DFT results

## m-HfO2, substitutional Cu on the Hf site, charge -2, spin 1/2, about C1 symmetry, nucleus: Cu with 4 O at 1.91 to 2.11 Å, part of the defect and with the most spin
hybrid DFT (HSE06) results
remark: transition-metal guests' couplings missed their lab check; much of the isotropic part may be the PAW potential's error; the orbital term is left out, and may be large
principal value of A(⁶³Cu) closest to zero: 5.15 MHz
⁶³Cu principal hyperfine coupling constant (intermediate in magnitude): -50.3 MHz
largest-magnitude principal value of the ⁶³Cu hyperfine tensor: -889 MHz
⁶³Cu Fermi contact term due to core polarisation: -233 MHz

## alpha-quartz SiO2 (P3221), complex of substitutional N on the O site and a Cu interstitial defect, charge -1, spin 1/2, about C1 symmetry, nucleus: Cu with 1 N at 1.90 Å, 1 Si at 2.31 Å and 1 O at 2.36 Å, part of the defect and with the most spin
hybrid DFT (HSE06) results
remark: transition-metal guests' couplings missed their lab check; this charge is never the stable one
principal value of A(⁶³Cu) closest to zero: 2355 MHz
⁶³Cu principal hyperfine coupling constant (intermediate in magnitude): 2383 MHz
largest-magnitude principal value of the ⁶³Cu hyperfine tensor: 2508 MHz
⁶³Cu Fermi contact term due to core polarisation: 13.1 MHz